DFT-r2SCAN run on LuCuSb2 [P4/nmm] finished: ρ = 9.07 g/cm3, energy above the lowest-energy combination of other phases = 38 meV per atom, DOS at the Fermi level = 0.29 per eV per atom